| Compound | Theory | Remark | Height of the F atom above the outermost atomic plane (q = 0) [angstrom] | net atomic charge of F from Bader analysis, charge state 0 [e] | M_tot (spin only, q = -1) [Bohr magnetons] | Shortest F–Sn bond length, charge state -1 [angstrom] | Height of the F atom above the outermost atomic plane (q = -1) [angstrom] | net atomic charge of F from Bader analysis, charge state -1 [e] |
|---|---|---|---|---|---|---|---|---|
| F adatom defect in free-standing monolayer SnO | HSE06 hybrid DFT | such sites, shapes and spins missed their lab check | 1.11 | -0.80 | 0.0 | 2.06 | 1.12 | -0.83 |